r2SCAN gives orthorhombic Pd2Sc3Si3 (Cmcm, orthorhombic) a formation energy of -1.0 eV/atom.
r2SCAN predicts that tetragonal Ca2Ir3RhSi4 (P-4m2, tetragonal) has a formation energy of -1.0 eV/atom.
r2SCAN gives orthorhombic FeRu5Sc6 (Immm, orthorhombic) a formation energy of -0.5 eV/atom.
r2SCAN+rVV10 predicts that monoclinic ErK3Pr2Te6 (C2/m, monoclinic) has a formation energy of -1.7 eV/atom.